DFT results

Within LDA, trigonal VSnS₄ in P-3m1 is found to have a largest spin moment on one atom of 1.013 μB.
Within PBE+U, monoclinic CaGeV₂O₈ in C2/c is found to have a largest spin moment on one atom of 0.000 μB.
LuSc2CoSi3 in C2/m was studied in PBE, where its largest spin moment on one atom equals 0.000 μB.
A two-dimensional crystal of WV₂MoO₁₀ was studied in PBE, where its largest spin moment on one atom equals 0.889 μB.